Computed values

r²SCAN gives RbHfAsS (R3m) a shear modulus G of 33 GPa and a Young's modulus (Y) of 81 GPa.
r²SCAN gives Pt3Au (R-3m) a shear modulus G of 49 GPa and a Young's modulus (Y) of 137 GPa.
r²SCAN gives TiWMnCo₃Ge₃ (Pmn2₁) a shear modulus G of 93 GPa and a Young's modulus (Y) of 235 GPa.
r²SCAN+rVV10 predicts that ordered MgTe₀.₅Se₀.₅ (P-4m2) has a shear modulus G of 15 GPa and a Young's modulus (Y) of 40 GPa.
r²SCAN gives Sc₄SbS₃ (P6₃/mmc) a shear modulus G of 57 GPa and a Young's modulus (Y) of 143 GPa.
r²SCAN gives NbRh₃ (P6₃/mmc) a shear modulus G of 151 GPa and a Young's modulus (Y) of 383 GPa.
r²SCAN+rVV10 gives TlInTe (P-3m1) a shear modulus G of 12 GPa and a Young's modulus (Y) of 31 GPa.
r²SCAN gives Sc₃Hf₂TiC₄ (C2/m) a shear modulus G of 79 GPa and a Young's modulus (Y) of 195 GPa.
DFT-LDA predicts that Zr₂NiCuInSn (R3m) has a shear modulus G of 75 GPa and a Young's modulus (Y) of 190 GPa.
r²SCAN+rVV10 predicts that Nb₂WMo₂O₁₄ (Cm) has a shear modulus G of 54 GPa and a Young's modulus (Y) of 135 GPa.
r²SCAN predicts that Li₄Ca₄Si₂S₅ (P-3m1) has a shear modulus G of 42 GPa and a Young's modulus (Y) of 101 GPa.
r²SCAN+rVV10 gives Cs₂PdAu₂ (Immm) a shear modulus G of 17 GPa and a Young's modulus (Y) of 46 GPa.
r²SCAN gives NiPt₃Zn₄ (I4/mmm) a shear modulus G of 70 GPa and a Young's modulus (Y) of 188 GPa.
r²SCAN+U predicts that Cs₄Mo₄(TeO₄)(SO₄)₇ (P3) has a shear modulus G of 18 GPa and a Young's modulus (Y) of 43 GPa.
r²SCAN predicts that TlLaO₃ (P6₃cm) has a shear modulus G of 41 GPa and a Young's modulus (Y) of 111 GPa.
r²SCAN predicts that Li₂PtAl₂ (R-3m) has a shear modulus G of 60 GPa and a Young's modulus (Y) of 146 GPa.
r²SCAN predicts that SrLuCuS₃ (Cmcm) has a shear modulus G of 25 GPa and a Young's modulus (Y) of 65 GPa.
r²SCAN gives Cs₃BaSrBiO₆ (C2) a shear modulus G of 27 GPa and a Young's modulus (Y) of 69 GPa.
r²SCAN gives CrSi2O7 (C2) a shear modulus G of 14 GPa and a Young's modulus (Y) of 34 GPa.
r²SCAN predicts that TiSn2 (Fddd) has a shear modulus G of 37 GPa and a Young's modulus (Y) of 95 GPa.
r²SCAN predicts that Sc₂Ti₃C₄ (C2/m) has a shear modulus G of 118 GPa and a Young's modulus (Y) of 285 GPa.
r²SCAN gives Zr11C8 (C2/m) a shear modulus G of 97 GPa and a Young's modulus (Y) of 235 GPa.
r²SCAN+rVV10 predicts that HfTaTe (P4/nmm) has a shear modulus G of 42 GPa and a Young's modulus (Y) of 103 GPa.
r²SCAN gives SrHf7N8 (Fm-3m) a shear modulus G of 169 GPa and a Young's modulus (Y) of 415 GPa.